DFT results

## lithium hafnium chloride [No. 162]
LDA results
lowest optical phonon at the zone centre (negative if imaginary): 90.62 cm⁻¹

## AgNCO [No. 11]
HSE06+D3 results
lowest optical phonon at the zone centre (negative if imaginary): 38.32 cm⁻¹

## SrHOBr [P63mc]
r2SCAN+D3(BJ) results
lowest optical phonon at the zone centre (negative if imaginary): 40.00 cm⁻¹
mean electronic relative permittivity: 2.884
long-wavelength refractive index (mean over directions): 1.698
birefringence (extraordinary less ordinary index): -0.005

## InAl₃SbAs₃ [No. 156], -1.5% biaxial strain in the (10-10) plane
PET-OMat-S (machine-learned potential) results
lowest optical phonon at the zone centre (negative if imaginary): 33.24 cm⁻¹

## Al₅P₄Sb [No. 119]
GFN1-xTB (tight binding) results
lowest optical phonon at the zone centre (negative if imaginary): 22.18 cm⁻¹

## Si₅C₃ [No. 160], -2% uniaxial strain along [0001]
PBEsol results
lowest optical phonon at the zone centre (negative if imaginary): 85.24 cm⁻¹

## CdZrGeO₅ [No. 15]
PBEsol results
lowest optical phonon at the zone centre (negative if imaginary): -46.97 cm⁻¹
mean electronic relative permittivity: 4.090
long-wavelength refractive index (mean over directions): 2.022

## Zn₂NH [No. 166]
LDA results
lowest optical phonon at the zone centre (negative if imaginary): -612.8 cm⁻¹

## Li₃CeBi₂ [No. 164], -1.5% biaxial strain in the (10-10) plane
PBEsol results
lowest optical phonon at the zone centre (negative if imaginary): 66.45 cm⁻¹

## La2Mn2O3Te2 [I4/mmm], -2.4% biaxial strain in the (100) plane, other dimensions held
HSE06 results
lowest optical phonon at the zone centre (negative if imaginary): 70.64 cm⁻¹

## Ta₂NbWRu₂ [No. 65], at 15 GPa
HSE06 results
lowest optical phonon at the zone centre (negative if imaginary): 111.8 cm⁻¹

## BeHg2Zn2Se5 [I-4m2]
PET-OMAD-S+D3(BJ) (machine-learned potential) results
lowest optical phonon at the zone centre (negative if imaginary): 24.26 cm⁻¹

## wurtzite zinc(II) oxide, -2% biaxial strain in the (10-10) plane
r²SCAN results
lowest optical phonon at the zone centre (negative if imaginary): 88.57 cm⁻¹

## TaCuGa₂ [No. 123]
LDA results
lowest optical phonon at the zone centre (negative if imaginary): 109.5 cm⁻¹

## Ti2CuIn [P4/mmm]
SevenNet-l3i5 (machine-learned potential) results
lowest optical phonon at the zone centre (negative if imaginary): 81.11 cm⁻¹

## ScZnInO₄ [No. 74]
r²SCAN results
lowest optical phonon at the zone centre (negative if imaginary): 83.67 cm⁻¹
mean lattice thermal conductivity at 300 K: 15.20 W/(m K)
mean lattice thermal conductivity at 300 K with a single isotope of each element: 15.31 W/(m K)

## In₅AlN₃As₃ [No. 156]
PBEsol results
lowest optical phonon at the zone centre (negative if imaginary): 26.61 cm⁻¹

## NaInZrF₆ [No. 149]
HISS results
lowest optical phonon at the zone centre (negative if imaginary): 43.53 cm⁻¹

## ZrAgPdAu [No. 47]
HSE06 results
lowest optical phonon at the zone centre (negative if imaginary): -53.55 cm⁻¹

## Ca2GaNbO6 [I4/m]
HSE06 results
lowest optical phonon at the zone centre (negative if imaginary): -126.9 cm⁻¹

## Hf₂SnSb₃ [No. 115], +2.25% biaxial strain in the (100) plane, other dimensions held
PET-OMAD-S (machine-learned potential) results
lowest optical phonon at the zone centre (negative if imaginary): 61.75 cm⁻¹

## CN₆O [No. 62], at 8 GPa
rVV10 results
lowest optical phonon at the zone centre (negative if imaginary): 51.23 cm⁻¹

## TaCuGe [No. 194], on the lattice of ZrCuGe
PBEsol results
lowest optical phonon at the zone centre (negative if imaginary): 81.45 cm⁻¹

## Cd₃SnSe₄ [No. 121]
PET-OMAD-S (machine-learned potential) results
lowest optical phonon at the zone centre (negative if imaginary): 34.24 cm⁻¹

## AuTlBr₄ [No. 12], -2.25% biaxial strain in the (010) plane, other dimensions held
rVV10 results
lowest optical phonon at the zone centre (negative if imaginary): 38.11 cm⁻¹

## CoSr₂I₆ [No. 12]
rVV10 results
lowest optical phonon at the zone centre (negative if imaginary): 28.06 cm⁻¹

## SnPbGe₄S₂Te₄ [No. 8], +3% biaxial strain in the (001) plane
PET-OMAD-S (machine-learned potential) results
lowest optical phonon at the zone centre (negative if imaginary): 42.03 cm⁻¹

## HfTiCu [No. 129]
MACE-MPA-0 (machine-learned potential) results
lowest optical phonon at the zone centre (negative if imaginary): 76.58 cm⁻¹

## InB₄NSb₄ [No. 160]
PET-MAD-S 1.6 (machine-learned potential) results
lowest optical phonon at the zone centre (negative if imaginary): 44.22 cm⁻¹

## Cd₂HgZnS₄ [No. 156]
MACE-MPA-0 (machine-learned potential) results
lowest optical phonon at the zone centre (negative if imaginary): 25.42 cm⁻¹

## AcHgO₆I [No. 149], -3% biaxial strain in the (0001) plane
r²SCAN results
lowest optical phonon at the zone centre (negative if imaginary): -56.59 cm⁻¹
mean electronic relative permittivity: 3.772
long-wavelength refractive index (mean over directions): 1.942
birefringence (extraordinary less ordinary index): -0.094

## Al₃AsSb₂ [No. 119]
PET-OMat-S+D3(BJ) (machine-learned potential) results
lowest optical phonon at the zone centre (negative if imaginary): 59.90 cm⁻¹
mean lattice thermal conductivity at 300 K: 28.48 W/(m K)
lattice thermal conductivity across the c axis at 300 K: 31.37 W/(m K)
mean lattice thermal conductivity at 300 K with a single isotope of each element: 28.93 W/(m K)